Calculated properties

Crystal, System, Theory, Remark, Result
H/Si(110) at a coverage of one H on every top-layer Si atom, "etch step (*Si)(*SiH)Si(OH)2 + H2O(g) → (*SiH)Si(OH)3 + *SiH (H2O breaking the Si-Si back bond; once the site has reacted with 1 H2O), 1.25 nm² surface cell", r2SCAN+rVV10, not checked against measurements, E_ads of the reactant (negative if bound) -0.51 eV; E(product) − E(separated reactants) -1.62 eV
Ge(111):F with one F per top Ge, "etch step (*Ge)2GeF2 + HCl(g) → (*Ge)GeClF2 + *GeH (HCl breaking the Ge-Ge back bond; once the site has reacted with 1 F2), 1.25 nm² surface cell", RPBE//r2SCAN+rVV10, not checked against measurements; an adsorbed atom starts beneath the surface, "reactant adsorption energy before reaction (negative means binding) 0.19 eV; energy of reaction at the most stable site found, referenced to the separated reactants 0.30 eV"
OH-terminated α-cristobalite SiO2(101) with 4.9 OH nm⁻² as single silanols, "reaction Zn-O-H* + AlMe3 → Zn-O-AlMe2* + CH4 (next cycle's ligand exchange; following O-H* + ZnMe2 → O-ZnMe* + CH4 and then O-ZnMe* + H2O → O-Zn(OH)* + CH4; the grafted Zn is bonded to one O and one OH of the surface), 1.63 nm² supercell", HSE06-D3(BJ)//r2SCAN+rVV10 with a CCSD(T) cluster correction, not checked against measurements, E_ads before reaction (negative = bound) -1.96 eV; E_rxn (non-interacting reactants to non-interacting products) -2.20 eV; E(adsorbed products before desorption) − E(separated reactants) -2.10 eV
clean (110) facet of rutile-structured TiO2, "ligand transfer O* + Htfac → O-H* + tfac* (tfac = trifluoroacetylacetonate), which hands tfac to a top Ti atom (originally bonded to 5 O), 1.15 nm² surface cell", HSE06-D3(BJ)//r2SCAN+rVV10, not checked against measurements; sensitive to the slab's thickness, reactant adsorption energy before reaction (negative means binding) -1.44 eV; E(product) − E(separated reactants) -2.20 eV
clean (11-20) surface of AlN, "reaction B(C2H5)3(g) → B(C2H5)2* + C2H5* (dissociative adsorption; B(C2H5)2 goes to the N atom and C2H5 to the Al atom) at two bonded surface atoms (bare Al and bare N), 1.07 nm² supercell", rev-vdW-DF2//r2SCAN+rVV10, not checked against measurements, E_ads before reaction (negative = bound) -2.01 eV; energy of reaction from isolated reactants to product -1.92 eV
fluorinated (-111)-oriented slab of monoclinic HfO2 with 18.3 × 10¹⁴ fluorine atoms per cm², "ligand transfer F* + SiCl(CH3)3 → Cl* + SiF(CH3)3, which hands Cl to a top Hf atom (originally bonded to 5 F and 3 O), 1.31 nm² surface cell", ωB97M-V//r2SCAN+rVV10, "not checked against measurements; the starting site has a lower form; the surface is metastable, as it has a lower form", "reactant adsorption energy before reaction (negative means binding) -0.65 eV; reaction energy from the separated reactants to the separated products, in the surface's lowest form found 0.00 eV"
Si0.5Ge0.5(100)-(2×1) with its dimer atoms each bearing one F, "etch step F2(g) → F (on a further Ge) + F (on a further Si), with the surface's Ge-Si parted (the first reaction of F2 near the Si-Ge back bond of (*Ge)SiF3; once the site has reacted with 2 F2), near the site: one Ge atom starts bonded to Si at 2.36, Ge at 2.43, Ge at 2.44, Ge at 2.45 Å, 1.22 nm² cell", HSE06-D3(BJ)//r2SCAN+rVV10 with a ωB97M-V cluster correction, not checked against measurements; one random arrangement of the alloy, reactant adsorption energy before reaction (negative means binding) -0.08 eV; E(product) − E(separated reactants) -7.70 eV